DFT results

According to r²SCAN, NbGeAs in P4/nmm has a theoretical VBM–CBM gap of 0.00 eV.